Computed values

hydroxylated monoclinic ZrO2(-111), with 4.5 bridging OH per nm², reaction HfCpCl3 → Hf(C5H5)Cl2* + Cl* (HfCpCl3 = trichloro(cyclopentadienyl)hafnium), 1.33 nm² cell by rev-vdW-DF2//r2SCAN+rVV10 (remark: not checked against measurements) → reaction energy from the separated reactants to the adsorbed products -2.67 eV
SiH2CH3(ads) → SiHCH3(ads) + H(ads) on Si-terminated tetragonal WSi2(112) by rev-vdW-DF2 (remark: not checked against measurements) → reaction energy at infinite separation of the adsorbed species -0.41 eV